DFT results

## Co2P2O7·2H2O in P21/c
r2SCAN+U results
electron effective mass at 9° from the normal to the bc plane: 44 mₑ

## KLi₂SnF₈ in P-1
r2SCAN results
electron mass 21° off the a-axis: 3.4 mₑ
conduction-band effective mass 21° off the ac-plane normal: 13 mₑ

## Ba3CeSe7 in Imm2
r2SCAN+rVV10 results
m_e* along a: 12 mₑ

## Li₄NiSi₂O₇ in P1
r2SCAN+U results
effective electron mass at 9° to the [110] direction: 23 mₑ
effective electron mass at 14° to the [1−11] direction: 34 mₑ

## Rb₂CuCl₇ in I4/mmm
r2SCAN+rVV10 results
ab-plane effective electron mass: 0.36 mₑ

## Ni4AmO8 in C2/m
r2SCAN+U results
electron effective mass in a direction tilted 5 degrees from the perpendicular to the ab plane: 2.5 mₑ
electron effective mass m_e* along the b direction: 2.8 mₑ
electron mass 5° off the a-axis: 3.0 mₑ

## AgCd2PuO6 in R3
r2SCAN results
ab-plane effective electron mass: 2.1 mₑ

## Sr₂Mn₃O₈ in C2/m
r2SCAN+U results
m_e* at 4° from c: 2.0 mₑ
electron effective mass m_e* along the b direction: 7.2 mₑ
electron effective mass at 4° from the normal to the bc plane: 8.0 mₑ

## CsNaTlBr₃ in P2₁/m
r2SCAN+rVV10 results
electron effective mass m_e* along the b direction: 0.51 mₑ
electron effective mass at 10° from the normal to the bc plane: 1.0 mₑ
m_e* at 10° from c: 4.0 mₑ

## MnGa₂Se₃S in P1
r2SCAN results
effective electron mass at 15° to the [1−1−1] direction: 0.58 mₑ
effective electron mass along a direction 16° from [010]: 0.64 mₑ
electron effective mass in a direction tilted 18 degrees from the perpendicular to the ab plane: 0.83 mₑ

## Pa2SeCl8 in C2/m
r2SCAN+rVV10 results
effective electron mass in the c direction: 6.3 mₑ

## SiH₂Se in Pnna
r2SCAN+rVV10 results
m_e* along a: 0.45 mₑ
electron effective mass m_e* along the b direction: 1.1 mₑ
effective electron mass in the c direction: 1.1 mₑ

## GeH3SCl3 in Cm
r2SCAN+rVV10 results
electron effective mass m_e* along the b direction: 0.56 mₑ
effective electron mass along a*: 0.64 mₑ
effective electron mass in the c direction: 0.80 mₑ

## Sr₂HgNpS₅ in Cmc2₁
r2SCAN+rVV10 results
m_e* along a: 5.2 mₑ
effective electron mass in the c direction: 19 mₑ
electron effective mass m_e* along the b direction: 36 mₑ

## LiNd₃SiS₇ in P6₃
r2SCAN results
ab-plane effective electron mass: 1.1 mₑ
effective electron mass in the c direction: 0.57 mₑ

## Sr₂PrPaBi₄ in P2/m
r2SCAN+rVV10 results
electron effective mass m_e* along the b direction: 1.3 mₑ
effective electron mass at 9° to the [101] direction: 1.8 mₑ
effective electron mass at 10° to the [10−1] direction: 6.7 mₑ

## Na2BaInF8 in P2/m
r2SCAN results
electron mass 9° off the a-axis: 10 mₑ
electron effective mass in a direction tilted 9 degrees from the perpendicular to the ab plane: 41 mₑ

## MgPtO3 in R3c
r2SCAN results
ab-plane effective electron mass: 1.5 mₑ
effective electron mass in the c direction: 2.7 mₑ

## K₂(N₃)Cl in P4/mbm
r2SCAN results
ab-plane effective electron mass: 0.69 mₑ
effective electron mass in the c direction: 2.0 mₑ

## (H₃O)UO₂(HSeO₃)(SeO₄) in P2₁/c
r2SCAN+rVV10 results
electron effective mass m_e* along the b direction: 33 mₑ

## C17H13F3O2S in P-1
r2SCAN+rVV10 results
electron mass 24° off the a-axis: 2.2 mₑ
effective electron mass at 11° to the [1−10] direction: 2.9 mₑ
m_e* at 7° from c: 7.2 mₑ

## K₂NaZnH₅ in I4/mcm
r2SCAN results
ab-plane effective electron mass: 0.56 mₑ
effective electron mass in the c direction: 0.51 mₑ

## Rb₂PbHg₂Te₄ in C2/m
r2SCAN+rVV10 results
electron effective mass m_e* along the b direction: 0.19 mₑ
electron mass 2° off the a-axis: 0.46 mₑ
electron effective mass in a direction tilted 2 degrees from the perpendicular to the ab plane: 2.0 mₑ

## AgHg₄F₁₀ in C2/m
r2SCAN results
electron effective mass m_e* along the b direction: 3.4 mₑ
effective electron mass in the c direction: 5.3 mₑ

## (NH₄)₂V(NH₃)Cl₅ in Pnma
r2SCAN+U+rVV10 results
m_e* along a: 4.0 mₑ
effective electron mass in the c direction: 4.8 mₑ

## MnPF in P-1
r2SCAN results
electron mass 15° off the a-axis: 0.55 mₑ
conduction-band effective mass 19° off the ac-plane normal: 1.2 mₑ
electron effective mass in a direction tilted 7 degrees from the perpendicular to the ab plane: 3.6 mₑ

## As₂Se₃ in P2₁/m
r2SCAN+rVV10 results
electron effective mass at 6° from the normal to the bc plane: 0.12 mₑ
electron effective mass m_e* along the b direction: 0.19 mₑ
m_e* at 6° from c: 1.0 mₑ
lab value: As2Se3 (phase not stated): electron mass 0.36 m_e

## ScCrS₃ in R-3
r2SCAN results
ab-plane effective electron mass: 1.1 mₑ
effective electron mass in the c direction: 1.9 mₑ

## ordered Rb₀.₅K₀.₂₅Li₀.₂₅Br in Imma
r2SCAN+rVV10 results
m_e* along a: 0.39 mₑ
effective electron mass in the c direction: 0.40 mₑ
electron effective mass m_e* along the b direction: 0.40 mₑ

## C₁₅H₁₈N₂O in P-1
r2SCAN+rVV10 results
electron mass 9° off the a-axis: 1.8 mₑ
effective electron mass along a direction 15° from [010]: 4.5 mₑ

## C₁₀H₁₂N₂O in P-1
r2SCAN+rVV10 results
electron effective mass at 3° from the normal to the bc plane: 1.8 mₑ
effective electron mass at 5° to the [011] direction: 5.5 mₑ
effective electron mass along a direction 20° from [010]: 33 mₑ

## C₇H₆N₄ in P2₁/c
r2SCAN+rVV10 results
electron mass 5° off the a-axis: 3.6 mₑ
electron effective mass m_e* along the b direction: 4.4 mₑ
electron effective mass in a direction tilted 5 degrees from the perpendicular to the ab plane: 10 mₑ